When trigonal Al2 Ba1 Hg2 Sc1 in P-3m1 is calculated with DFT (r2SCAN), the volumetric mass density is 7.019 g/cm^3, the average nearest-neighbour interatomic distance is 2.903 Å, the unit-cell edge length a is 4.624 Å, the cell length c is 8.144 Å and the mean distance between the scandium site and the 12 closest atoms is 3.066 Å.
We ran DFT (r2SCAN) on tetragonal Cs3 H8 Pd2 Rb1 in P-4 and found that its volumetric mass density is 3.532 g/cm^3, its average nearest-neighbour interatomic distance is 2.060 Å, its unit-cell edge length a is 6.127 Å, its cell length c is 8.830 Å, its average distance from Cs to its 8 nearest neighbors is 3.149 Å and its average distance from Rb to its 8 nearest neighbors is 3.058 Å.
We ran BEEF-vdW on trigonal Al2 Ge1 Mn2 in P-3m1 and found that its volume is 15.1 Å³/atom.
When monoclinic C1 N2 V1 Zr2 in Cm is calculated with hybrid DFT (HSE06) (remark: doubtful: it includes the strain energy of another functional's geometry), the formation energy per atom is -0.91 eV atom⁻¹.